First-principles data

At the r²SCAN level, a Zn atom (bonded to 5 O; 3.84 Å from the defect) at an O vacancy (charge +2; the missing O was bonded to 3 In and 1 Ga; nearest metals Ga at 2.1 Å, In at 2.3 Å, In at 2.4 Å, In at 2.5 Å and Zn at 3.1 Å) in am-InGaZnO4 (remark: not checked against measurements; a learned potential made the glass; includes a lasting rearrangement of the glass; without the cell's charged background, about 0.2 eV higher per unit of positive charge; with the core hole its sign may differ) shows an initial-state ΔBE(Zn 1s) vs. the Zn mean in the defect-free film of -0.55 eV and an initial-state zinc 1s core-electron binding energy minus that of the same atom without the defect of -0.11 eV.